Simulation summary

Task: estimate the PET-OMat-S (machine-learned potential) result for SrRu2Ge2 [I4/mmm, tetragonal].
Answer: atomic volume 19.8 A^3/atom